Simulation summary

Fe1 Pd1 Sb2 Zr2 (space group I-42d)
functional: r2SCAN
remark: signs depend on the cell's orientation
piezoelectric strain coefficient d14: 6.9 pC/N
piezoelectric strain coefficient d36: 13.2 pC/N

Al1 P1 S1 Se3 (space group P1)
functional: r²SCAN+rVV10 and r²SCAN
remark: signs depend on the cell's orientation
piezoelectric strain coefficient d31: -3.3 pC/N
piezoelectric strain coefficient d32: 2.0 pC/N
piezoelectric strain coefficient d33: 1.8 pC/N
piezoelectric strain coefficient d34: 0.6 pC/N
piezoelectric strain coefficient d35: 1.7 pC/N
piezoelectric strain coefficient d36: 8.9 pC/N

P2 Pt1 S6 (space group C2)
functional: r²SCAN+rVV10 and r²SCAN
remark: signs depend on the cell's orientation
piezoelectric strain coefficient d34: 1.2 pC/N
piezoelectric strain coefficient d36: 0.1 pC/N

SrCaB5O9Cl·H2O (space group P1)
functional: r2SCAN
remark: signs depend on the cell's orientation
piezoelectric strain coefficient d31: -1.8 pC/N
piezoelectric strain coefficient d32: -1.3 pC/N
piezoelectric strain coefficient d33: 6.8 pC/N
piezoelectric strain coefficient d34: -4.2 pC/N
piezoelectric strain coefficient d35: 2.2 pC/N
piezoelectric strain coefficient d36: -1.2 pC/N

Mg1 Te2 Zn1 (space group Cm)
functional: r²SCAN+rVV10 and r²SCAN
remark: signs depend on the cell's orientation
piezoelectric strain coefficient d31: -2.0 pC/N
piezoelectric strain coefficient d32: 0.4 pC/N
piezoelectric strain coefficient d33: 1.8 pC/N
piezoelectric strain coefficient d35: 0.6 pC/N

B8 O1 (space group Cm)
functional: r2SCAN
remark: signs depend on the cell's orientation
piezoelectric strain coefficient d31: 0.0 pC/N
piezoelectric strain coefficient d32: 0.0 pC/N
piezoelectric strain coefficient d33: 0.2 pC/N
piezoelectric strain coefficient d35: -0.2 pC/N

Ag2In2SeS3 (space group C2)
functional: r²SCAN+rVV10 and r²SCAN
remark: signs depend on the cell's orientation
piezoelectric strain coefficient d34: 17.6 pC/N
piezoelectric strain coefficient d36: 13.0 pC/N

P2 Rh1 Si3 (space group P1)
functional: r2SCAN
remark: signs depend on the cell's orientation
piezoelectric strain coefficient d31: 0.0 pC/N
piezoelectric strain coefficient d32: -0.1 pC/N
piezoelectric strain coefficient d33: -0.1 pC/N
piezoelectric strain coefficient d34: -0.9 pC/N
piezoelectric strain coefficient d35: -0.5 pC/N
piezoelectric strain coefficient d36: -0.5 pC/N

Ca1 Mo1 O6 Y2 (space group P1)
functional: r²SCAN+U and HSE06
remark: signs depend on the cell's orientation
piezoelectric strain coefficient d31: -0.8 pC/N
piezoelectric strain coefficient d32: 2.0 pC/N
piezoelectric strain coefficient d33: -6.0 pC/N
piezoelectric strain coefficient d34: 0.5 pC/N
piezoelectric strain coefficient d35: 2.4 pC/N
piezoelectric strain coefficient d36: -0.2 pC/N

beta-K2Hg3Ge2S8
functional: r²SCAN+rVV10 and r²SCAN
remark: signs depend on the cell's orientation
piezoelectric strain coefficient d34: 7.7 pC/N
piezoelectric strain coefficient d36: 2.4 pC/N

Ga3SiCN3 (space group Pm)
functional: r2SCAN
remark: signs depend on the cell's orientation
piezoelectric strain coefficient d31: 0.0 pC/N
piezoelectric strain coefficient d32: -0.4 pC/N
piezoelectric strain coefficient d33: -0.1 pC/N
piezoelectric strain coefficient d35: -2.3 pC/N

O10 Sr1 V4 (space group Cm)
functional: r²SCAN+U and HSE06
remark: signs depend on the cell's orientation
piezoelectric strain coefficient d31: -1.2 pC/N
piezoelectric strain coefficient d32: 0.0 pC/N
piezoelectric strain coefficient d33: 3.7 pC/N
piezoelectric strain coefficient d35: 1.7 pC/N

Ba5P2O2 (space group Ima2)
functional: r²SCAN+rVV10 and r²SCAN
remark: signs depend on the cell's orientation
piezoelectric strain coefficient d15: -4.3 pC/N
piezoelectric strain coefficient d24: -4.9 pC/N
piezoelectric strain coefficient d31: -17.2 pC/N
piezoelectric strain coefficient d32: -6.6 pC/N
piezoelectric strain coefficient d33: 26.0 pC/N

Mg1 Te5 Zn4 (space group P3m1)
functional: r²SCAN+rVV10 and r²SCAN
remark: signs depend on the cell's orientation
piezoelectric strain coefficient d15: -3.2 pC/N
piezoelectric strain coefficient d22: 1.1 pC/N
piezoelectric strain coefficient d31: -0.2 pC/N
piezoelectric strain coefficient d33: -0.3 pC/N

Se2 Sn1 (space group I-42d)
functional: r²SCAN+rVV10 and r²SCAN
remark: signs depend on the cell's orientation
piezoelectric strain coefficient d14: 0.0 pC/N
piezoelectric strain coefficient d36: 15.9 pC/N

Cd1 Te2 Zn1 (space group P3m1)
functional: r²SCAN+rVV10 and r²SCAN
remark: signs depend on the cell's orientation
piezoelectric strain coefficient d15: -3.2 pC/N
piezoelectric strain coefficient d22: 4.5 pC/N
piezoelectric strain coefficient d31: -0.7 pC/N
piezoelectric strain coefficient d33: 0.5 pC/N

Rh1 Sb1 Te1 (space group P213)
functional: r2SCAN
remark: signs depend on the cell's orientation
piezoelectric strain coefficient d14: 3.1 pC/N

Ca2AlTiSi2O9F (space group P1)
functional: r2SCAN
remark: signs depend on the cell's orientation
piezoelectric strain coefficient d11: 0.1 pC/N
piezoelectric strain coefficient d12: 0.1 pC/N
piezoelectric strain coefficient d13: 0.3 pC/N
piezoelectric strain coefficient d14: -0.3 pC/N
piezoelectric strain coefficient d15: -0.7 pC/N
piezoelectric strain coefficient d16: 0.8 pC/N

Sr6Ta2O11 (space group P1)
functional: r2SCAN
remark: signs depend on the cell's orientation
piezoelectric strain coefficient d31: -0.3 pC/N
piezoelectric strain coefficient d32: 0.5 pC/N
piezoelectric strain coefficient d33: -0.2 pC/N
piezoelectric strain coefficient d34: 0.1 pC/N
piezoelectric strain coefficient d35: 0.9 pC/N
piezoelectric strain coefficient d36: -0.6 pC/N

Fe2AsP3 (space group Pm)
functional: r2SCAN
remark: signs depend on the cell's orientation
piezoelectric strain coefficient d11: -0.3 pC/N
piezoelectric strain coefficient d12: 0.2 pC/N
piezoelectric strain coefficient d13: 0.1 pC/N
piezoelectric strain coefficient d15: 0.0 pC/N
piezoelectric strain coefficient d24: -0.9 pC/N
piezoelectric strain coefficient d26: -0.3 pC/N

Ga2 S1 Se2 (space group Cc)
functional: r2SCAN
remark: signs depend on the cell's orientation
piezoelectric strain coefficient d11: 2.7 pC/N
piezoelectric strain coefficient d12: 0.2 pC/N
piezoelectric strain coefficient d13: -0.7 pC/N
piezoelectric strain coefficient d15: 3.1 pC/N
piezoelectric strain coefficient d24: 3.3 pC/N
piezoelectric strain coefficient d26: 0.1 pC/N

Ag1 Al1 Se4 Zn2 (space group I-42m)
functional: r2SCAN
remark: signs depend on the cell's orientation
piezoelectric strain coefficient d14: -3.1 pC/N
piezoelectric strain coefficient d36: -0.4 pC/N

Mn1 O6 Sb1 Zn2 (space group P1)
functional: r²SCAN+U and HSE06
remark: signs depend on the cell's orientation
piezoelectric strain coefficient d21: 0.8 pC/N
piezoelectric strain coefficient d22: -2.0 pC/N
piezoelectric strain coefficient d23: -0.7 pC/N
piezoelectric strain coefficient d24: 6.3 pC/N
piezoelectric strain coefficient d25: 0.8 pC/N
piezoelectric strain coefficient d26: -0.2 pC/N

Ga1 Mg2 O6 Sb1 (space group R3)
functional: r2SCAN
remark: signs depend on the cell's orientation
piezoelectric strain coefficient d11: -0.8 pC/N
piezoelectric strain coefficient d14: 0.7 pC/N
piezoelectric strain coefficient d15: 5.1 pC/N
piezoelectric strain coefficient d22: 1.5 pC/N
piezoelectric strain coefficient d31: -0.4 pC/N
piezoelectric strain coefficient d33: 1.8 pC/N